First-principles data

Task: estimate the r²SCAN ΔSCF on r²SCAN+rVV10 geometries result for a C atom (in CF; bonded to F, and to 3 Ru of the surface) of reacted CF2 (split into CF (on Ru) and F (on Ru)) on Ru(0001), with a quarter layer of O in hcp hollows (2×2) (coverage 0.99 per nm²) (remark: not checked against measurements; other products may be lower).
Answer: core-level C 1s binding-energy shift (relative to C bonded to 2 F in gaseous CF2, after adding the adsorbate-free surface's work function) -8.02 eV, initial-state part of the C 1s shift (relative to C bonded to 2 F in gaseous CF2, after adding the adsorbate-free surface's work function) -1.81 eV and final-state (screening) part of the C 1s shift (relative to C bonded to 2 F in gaseous CF2, after adding the adsorbate-free surface's work function) -6.21 eV

Task: estimate the r²SCAN ΔSCF on r²SCAN+rVV10 geometries result for a C atom (bonded to 3 H and C) of intact adsorbed EtSH on clean monoclinic HfO2(-111) surface (coverage = 0.76/nm2) (remark: not checked against measurements; at best metastable, as a reacted form is lower).
Answer: core-level C 1s binding-energy shift (relative to C bonded to 3 H and C in gaseous EtSH) -0.68 eV, initial-state part of the C 1s shift (relative to C bonded to 3 H and C in gaseous EtSH) 0.44 eV and final-state (screening) part of the C 1s shift (relative to C bonded to 3 H and C in gaseous EtSH) -1.12 eV

Q: What does r²SCAN ΔSCF on r²SCAN+rVV10 geometries give for a C atom (bonded to 3 H and Al; one of 2 alike) of intact adsorbed AlMe2(OiPr) on (101) surface of α-cristobalite SiO2 with a single-silanol density of 4.9 nm⁻² (coverage = 0.61/nm2) (remark: not checked against measurements)?
A: The core-level C 1s binding-energy shift (relative to C bonded to 3 H and Al in gaseous AlMe2(OiPr)) is -0.96 eV, the initial-state part of the C 1s shift (relative to C bonded to 3 H and Al in gaseous AlMe2(OiPr)) is -0.22 eV and the final-state (screening) part of the C 1s shift (relative to C bonded to 3 H and Al in gaseous AlMe2(OiPr)) is -0.74 eV.

Task: estimate the r²SCAN ΔSCF on r²SCAN+rVV10 geometries result for a C atom (in C3H8HfN; bonded to 2 H, N and C) of the adsorbed product of the step O-H* + (O)2Hf(NEtMe)2* → (O)3Hf(NEtMe)* + HNEtMe (earlier: Hf(NEtMe)4 binds at O-H and loses NEtMe as HNEtMe, then the grafted group loses NEtMe as HNEtMe to another O-H) on hydroxylated α-Al2O3(0001) termination with 15.3 μ-OH/nm² (coverage = 0.73/nm2) (remark: not checked against measurements; the product may have lower forms).
Answer: core-level C 1s binding-energy shift (relative to C bonded to 2 H, N and C in gaseous Hf(NEtMe)4) -1.00 eV, initial-state part of the C 1s shift (relative to C bonded to 2 H, N and C in gaseous Hf(NEtMe)4) -0.47 eV and final-state (screening) part of the C 1s shift (relative to C bonded to 2 H, N and C in gaseous Hf(NEtMe)4) -0.53 eV

Task: estimate the r²SCAN ΔSCF on r²SCAN+rVV10 geometries result for a C atom (bonded to H and 2 C, and to Mo of the surface; C-C 1.44 to 1.47 Å, C-surface Mo 2.15 Å) of intact adsorbed thiophene on clean Mo(110) surface (coverage = 0.89/nm2) (remark: not checked against measurements; at best metastable, as a reacted form is lower).
Answer: core-level C 1s binding-energy shift (relative to C bonded to H and 2 C in gaseous thiophene, after adding the adsorbate-free surface's work function) -1.78 eV, initial-state part of the C 1s shift (relative to C bonded to H and 2 C in gaseous thiophene, after adding the adsorbate-free surface's work function) 1.28 eV and final-state (screening) part of the C 1s shift (relative to C bonded to H and 2 C in gaseous thiophene, after adding the adsorbate-free surface's work function) -3.06 eV

Q: What does RPBE ΔSCF on r²SCAN+rVV10 geometries give for a C atom (bonded to H and 2 C, and to Rh of the surface; one of 5 alike) of intact adsorbed aniline on bare Rh(111) (coverage 1.01 per nm²) (remark: not checked against measurements)?
A: The core-level C 1s binding-energy shift (relative to C bonded to H and 2 C in gaseous aniline, 1.39 and 1.39 Å from its heavy neighbours, after adding the adsorbate-free surface's work function) is -0.29 eV.

Task: estimate the HSE06 ΔSCF on r²SCAN geometries result for C on Al's site in wurtzite AlN (P63mc) (charge -1, atom: C with 3 N at 1.58 to 1.59 Å and 2 Al at 2.21 to 2.23 Å, part of the defect) (remark: such values missed their lab check).
Answer: core-level C 1s binding-energy shift (relative to C on N's site at charge -1) 5.52 eV

Q: What does r²SCAN ΔSCF on r²SCAN+rVV10 geometries give for a C atom (in CH3O2; bonded to 2 H and 2 O) of reacted HCOOH (turned into CH3O2 (with H from the slab, on Si)) on H-terminated Si(100)-(2×1) (one H per dimer atom) (coverage = 0.85/nm2) (remark: not checked against measurements; other products may be lower)?
A: The core-level C 1s binding-energy shift (relative to C bonded to H and 2 O in gaseous HCOOH) is -3.13 eV, the initial-state part of the C 1s shift (relative to C bonded to H and 2 O in gaseous HCOOH) is -0.71 eV and the final-state (screening) part of the C 1s shift (relative to C bonded to H and 2 O in gaseous HCOOH) is -2.42 eV.